First-principles data

tetragonal Cd<sub>2</sub>GeP<sub>4</sub>Sn (space group I-4)
functional: HSEsol, of the electrons alone, at long wavelengths
double refraction: 0.024
refractive index n: 3.147

BaSr2O3 (space group P-3m1)
functional: r2SCAN0, of the electrons alone, at long wavelengths
double refraction: 0.001
refractive index n: 1.831

CuCd2GaTe4 (space group I-42m)
functional: r2SCAN, of the electrons alone, at long wavelengths
double refraction: 0.032
refractive index n: 3.078

tetragonal MgS<sub>2</sub>Zn (space group P-4m2)
functional: B3LYP, of the electrons alone, at long wavelengths
double refraction: 0.028
refractive index n: 2.095